Computed values

DFT (LDA) run on Ga2AlP3 (P3m1, #156) finished: CBM effective mass = 0.37 mₑ
DFT (PBEsol) run on AuBiP2O7 (C2, #5) (remark: doubtful) finished: CBM effective mass = 1.54 mₑ
DFT (PBEsol) run on Ga3AlO6 (Cm, #8) finished: CBM effective mass = 0.26 mₑ
rev-vdW-DF2 run on In3Ga5Se6S2 (P3m1), -1% biaxial strain in the (0001) plane finished: CBM effective mass = 0.11 mₑ
RPBE run on BeZnSeTe (P3m1, #156), +3% biaxial strain in the (0001) plane finished: CBM effective mass = 0.21 mₑ
revPBE run on K2NaYF6 (Fm-3m, #225) finished: CBM effective mass = 0.59 mₑ
DFT (PBE) run on Cu2InAlSe4 (P-3m1), +2.25% uniaxial strain along [11-20], other dimensions held finished: CBM effective mass = 0.13 mₑ
PBE+D3(BJ) run on GaAlP2 (P3m1) finished: CBM effective mass = 0.29 mₑ
DFT (PBEsol) run on Al7Te10 (R32), +0.5% biaxial strain in the (10-10) plane (remark: doubtful: the k-points may have missed a band edge, or a crossing of bands) finished: CBM effective mass = 0.73 mₑ
rev-vdW-DF2 run on WMo3Te8 (Imm2, #44), +2% biaxial strain in the (010) plane, other dimensions held finished: CBM effective mass = 0.78 mₑ
DFT (PBEsol) run on lanthanum orthotantalate (LaTaO4) (P2/c, #13), +1% uniaxial strain along [001] finished: CBM effective mass = 1.65 mₑ
DFT (PBEsol) run on CaZrO3 (Cm) finished: CBM effective mass = 1.17 mₑ
DFT (PBE) run on Li2TaNbO6 (C2, #5), -0.5% uniaxial strain along [010] (remark: doubtful) finished: CBM effective mass = 4.28 mₑ
DFT (PBEsol) run on AlTaN2O (C2/m, #12) finished: CBM effective mass = 0.47 mₑ
RPBE run on indium monophosphide (InP), -2% uniaxial strain along [111] finished: CBM effective mass = 0.04 mₑ; vs measured: unstrained InP (F-43m): electron mass 0.078 m_e (Γ valley)
r2SCAN+D3(BJ) run on titanium disulphide (TiS2) (P63mc, #186), on the lattice of SnS2 finished: CBM effective mass = 0.51 mₑ; vs measured: TiS2 (C6 (CdI2 type), P-3m1): electron mass 1.5 m_e (9e+20 carriers per cm³, 298 K, n-type, slightly Ti-rich)
DFT (PBE) run on Lu2Ge2O5 (P-3m1, #164), at 2 GPa finished: CBM effective mass = 0.38 mₑ
DFT (LDA) run on Mg6S5Se (P3m1), +2% biaxial strain in the (10-10) plane finished: CBM effective mass = 0.22 mₑ
PBE+D3(BJ) run on PbCd2I6 (R3m) finished: CBM effective mass = 0.45 mₑ
r2SCAN+rVV10 run on Lu2F3Cl3 (P-6m2, #187) finished: CBM effective mass = 0.99 mₑ
TPSS run on Al5P3As2 (R3m) finished: CBM effective mass = 0.32 mₑ
DFT (PBEsol) run on MgCdSn2O6 (R3, #146), +4.5% uniaxial strain along [0001] finished: CBM effective mass = 0.22 mₑ
vdW-DF run on fergusonite yttrium orthoniobate (C2/c, #15), +2.25% uniaxial strain along [001] (remark: doubtful: this method may have relaxed the cell to another structure than the given one) finished: CBM effective mass = 2.09 mₑ
DFT (PBE) run on Hf2TiS5Se, two-dimensional structure finished: CBM effective mass = 0.54 mₑ
DFT (PBE) run on ScGe2TaO6 (Fm-3m) finished: CBM effective mass = 0.29 mₑ
r2SCAN+SOC run on Hf3ZrO8 (I-42m, #121) finished: CBM effective mass = 0.92 mₑ
PBEsol+U run on GeSiO4 (C2, #5) finished: CBM effective mass = 0.60 mₑ
DFT (r2SCAN) run on Cd6SeSTe4 (P3, #143) finished: CBM effective mass = 0.10 mₑ
DFT (PBEsol) run on ScCu2GaO4 (P-3m1, #164), -3% biaxial strain in the (0001) plane finished: CBM effective mass = 0.47 mₑ
DFT (PBEsol) run on LaYAl2O6 (I-42m, #121), -0.5% biaxial strain in the (001) plane finished: CBM effective mass = 0.64 mₑ
DFT (LDA) run on CdHgZnS3 (Imm2, #44), +6.75% shear strain between [001] and [100] finished: CBM effective mass = 0.08 mₑ
DFT (PBEsol) run on Li4NaF5 (I4/mmm), +3.38% shear strain between [001] and [100] finished: CBM effective mass = 0.83 mₑ